We ran r2SCAN+SOC on neutral C on the Ge site (C_{Ge}) (site 2 of 5) in Sn₃Si₅C₃Ge₅ in Pm (32-atom cell, from the pure elements) (remark: doubtful: it includes the strain energy of another functional's geometry) and found that its formation energy is 1.69 eV.
We ran DFT (r2SCAN) on NbPtGe in P21/m and found that its shortest interatomic distance is 2.406 angstrom.
When a Na-for-Zr substitution (Na_{Zr}) in BaZrO₃ in I4/mcm (1 in 8) is calculated with DFT (r2SCAN), the total spin moment per cell is 2.979 Bohr magnetons and the largest atomic spin magnetic moment is 0.388 Bohr magnetons.
When Pt substituting for Pd (10-fold site) in Pd2GeSi in P4mm (1 in 16) is calculated with vdW-DF3-opt1, the density of states N(E) averaged over approximately EF ± 0.4 eV is 0.271 states/eV per atom.
We ran r2SCAN+D3(BJ) on Zr₂TaTe₆ in C2/m and found that its density of states N(E) averaged over approximately EF ± 0.4 eV is 0.441 states/eV per atom.
We ran hybrid DFT (HSE06) on the (100) surface of PtAu3 in I4/mmm (8.2 Å film) and found that its calculated energy gap is 0.00 eV.
We ran rVV10 on a sheet of HfZrNbS6 in P312 (4 layers) and found that its cleavage energy Ecl is 0.44 J m⁻².
When the (311) surface of L12 CrPt3 in Pm-3m (7.0 Å film) is calculated with HISS, the density of states N(E) averaged over approximately EF ± 0.2 eV is 0.427 states/eV per atom and the spin polarization P close to the Fermi level is 6.56 %.
When a Ru₂Co₃(100) slab in C2/m (10.9 Å film) is calculated with DFT (PBEsol) (remark: doubtful), the magnetic moment per atom is 0.45 μB/atom.
When the (100) surface of W6Mo in Fmmm (7.9 Å film) is calculated with AM05, the density of states N(E) averaged over approximately EF ± 0.2 eV is 0.865 states/eV per atom.
When HfV in Pm-3m is calculated with hybrid DFT (HSE06), the calculated energy gap is 0.00 eV.
We ran hybrid DFT (HSE06) on La₃YO₆ in Cm and found that its calculated energy gap is 5.39 eV.
We ran DFT (r2SCAN) on ScPt₄Al₃ in R-3m and found that its cell parameter a is 4.279 angstrom, its cell length c is 23.68 angstrom, its density is 12.02 g cm⁻³, its mean nearest-neighbour distance is 2.561 angstrom and its shortest interatomic distance is 2.453 angstrom.
We ran hybrid DFT (HSE06) on neutral P on the Ga site (P_{Ga}) (next to 1 N) in Ga₂Al₂NP₃ in P3m1 (32-atom cell, from the pure elements) (remark: doubtful: it includes the strain energy of another functional's geometry) and found that its formation energy is 2.59 eV.
We ran DFT (LDA) on an atomically thin sheet of GaBNP in C2/m (5 layers) and found that its ionization potential is 5.78 eV.
When a MnHfSb₂(10-10) slab in P-3m1 (6.9 Å film) is calculated with DFT (r2SCAN), the calculated energy gap is 0.00 eV.
We ran DFT (LDA) on a ScAgZn₂(110) slab in Fm-3m (13.5 Å film) and found that its density of states N(E) averaged over approximately EF ± 0.2 eV is 0.442 states/eV per atom.
We ran WC on Cu substituting for Os in OsSi in Pm-3m (1 in 16) (remark: doubtful: it includes the strain energy of another functional's geometry) and found that its substitution energy E_sub is 1.89 eV.
When Zn2SnGeAs4 in I-4 is calculated with DFT (r2SCAN), the CBM effective mass is 0.03 m0.
We ran rVV10 on an atomically thin sheet of MgSb₂F₈ in C2/m (2 layers) and found that its calculated direct band gap is 4.870 eV.
When a RbLi₂F₃(100) slab in Immm (7.7 Å film) is calculated with DFT (r2SCAN), the ionization potential is 7.20 eV.
When a PdAu₄Ag₄(110) slab in I4/mmm (12.2 Å film) is calculated with DFT (PBEsol), the calculated energy gap is 0.00 eV.
When Ta substituting for Cd in ilmenite CdSnO3 in R-3 (1 in 8) is calculated with hybrid DFT (HSE06) (remark: doubtful: it includes the strain energy of another functional's geometry), the substitution energy E_sub is -0.90 eV.
We ran DFT (r2SCAN) on a neutral vacant Fe site (Va_{Fe}) (site 3 of 4) in Fe₄Co₅Ni₇ in P2/m (32-atom cell) and found that its density of states N(E) averaged over approximately EF ± 0.4 eV is 0.712 states/eV per atom, its spin polarization P close to the Fermi level is -62.90 %, its total spin moment per cell is 48.36 Bohr magnetons and its largest atomic spin magnetic moment is 3.087 Bohr magnetons.